[HSE06//r²SCAN+rVV10] a rearranged form of bare β-Si3N4(0001), after replacing 2 N by 3 O at 5.3 places per nm², 1.50 nm² cell (remark: a rebuilt layer, which a real surface needn't reach; the slab may be too thin): vacuum-referenced CBM projected on the upper half of the slab = -2.04 eV
[r²SCAN+rVV10] a rearranged form of hydroxylated hexagonal La2O3(0001), with OH, after adsorbing 3.3 HCl per nm², 1.20 nm² cell (remark: a rebuilt layer, which a real surface needn't reach): vacuum-referenced CBM projected on the upper half of the slab = -1.92 eV